compound; symmetry; case; functional; remark; substitution energy E_sub [eV]
Cd2GeSiO6; R3; Sb dopant on a Si site, 1 in 4; PET-OMat-S (machine-learned potential); -; 4.09
cuprite-type silver oxide; -; N dopant on an O site, 1 in 8; r2SCAN meta-GGA; -; 3.19
silicon carbide; P3m1; B dopant on a C site (site 2 of 5), 1 in 20; DFT-LDA; doubtful: it includes the strain energy of another functional's geometry; 2.15
PdNiSi2; Pmn21; In dopant on a Si site (site 2 of 2), 1 in 16; GGA-PBE; -; 0.72
Ca4GeN4; P21/c; Pb substituting for Ge, 1 in 4; r2SCAN meta-GGA; doubtful: it includes the strain energy of another functional's geometry; 3.33
Ga3AlAs4; P-4m2; Ge dopant on a Ga site (site 1 of 2), under +1% of biaxial strain in the (001) plane, 1 in 12; PET-OMat-S (machine-learned potential); -; 0.96
sulvanite copper tantalum sulfide; -; Se dopant on a S site, 1 in 16; revTPSS; doubtful: it includes the strain energy of another functional's geometry; 0.18
CsCl-type nickel monoaluminide; -; Pt dopant on a Ni site, 1 in 16; SevenNet-l3i5 (machine-learned potential); -; -0.40
Ge2Sn3; C2/m; Bi dopant on a Ge site (site 1 of 2), 1 in 12; SevenNet-0 (machine-learned potential); -; -0.04
rock-salt hafnium carbide; -; P dopant on a C site, 1 in 16; GGA-PBEsol; doubtful; 0.52
TaNbO5; Pm; Zr substituting for Nb, 1 in 4; optB88-vdW; doubtful: it includes the strain energy of another functional's geometry; -0.21
Sn2GeSSe5; -; Bi dopant on a Sn site (next to 2 S and 4 Se) in a sheet, 1 in 6; GGA-PBEsol; -; 0.93
Nb; Im-3m; Hf substituting for Nb, 1 in 32; GGA-PBEsol; -; 0.22
dolomite-type MgCdC2O6; -; Ca dopant on a Mg site, 1 in 4; PBE+D3; doubtful: it includes the strain energy of another functional's geometry; -1.02
Sb2STe2; R3m; Br dopant on a S site, 1 in 7; SevenNet-l3i5+D3(BJ) (machine-learned potential); -; -0.55
HfTa2C3; P-3m1; W dopant on a Hf site, 1 in 4; GGA-PBE; -; 2.46
cubic barium stannate; -; In dopant on a Sn site, 1 in 8; GGA-PBE; doubtful; 1.83
Hf2Ti4C3N3; P1; Si dopant on a C site (site 3 of 3), 1 in 6; PET-MAD-S 1.6 (machine-learned potential); -; 3.38
LaNi4Al; P-6m2; Cd dopant on an Al site, 1 in 6; PET-MAD-S 1.6 (machine-learned potential); -; 1.41
K3LiGe4; Pnma; Ba substituting for K (16-fold site), 1 in 12; GGA-PBE; doubtful: it includes the strain energy of another functional's geometry; -0.22
C-type lanthanum oxide; -; Zr dopant on a La site (site 2 of 2), 1 in 16; SevenNet-l3i5 (machine-learned potential); -; 0.63
SrPtSi; P213; Ba dopant on a Sr site, 1 in 8; GGA-PBEsol; -; 0.18
La3YO6; P3m1; N dopant on an O site (site 3 of 6), 1 in 18; DFT-LDA; -; 5.65
Si4C3Ge; P-43m; P dopant on a Si site, 1 in 32; GGA-PBEsol; doubtful: it includes the strain energy of another functional's geometry; 0.30
Sn4S7Se; R3m; As dopant on a S site (site 2 of 3), 1 in 14; PET-OMat-S (machine-learned potential); -; 1.51
CoB; Pnma; Mn substituting for Co, 1 in 16; GGA-PBEsol; -; 0.40
Ti3TaSi8; Cm; Hf dopant on a Ti site (site 1 of 2), 1 in 6; r2SCAN meta-GGA; doubtful: it includes the strain energy of another functional's geometry; 0.11
InAlPSb; P3m1; Cd dopant on an In site, 1 in 9; DFT-LDA; doubtful: it includes the strain energy of another functional's geometry; 0.05
MnPtSb; F-43m; Ge dopant on a Sb site, 1 in 8; GGA-PBE; -; 0.27
Ga3Al3N5P; P3m1; Mg dopant on an Al site (site 2 of 3), 1 in 9; r2SCAN meta-GGA; -; 0.65
rock-salt zinc oxide; -; Cu dopant on a Zn site, 1 in 16; LAK; doubtful: it includes the strain energy of another functional's geometry; 1.81
Ge3Si3N8; P-6; C dopant on a N site (next to 1 Ge and 2 Si), 1 in 24; MACE-MPA-0 (machine-learned potential); -; 2.47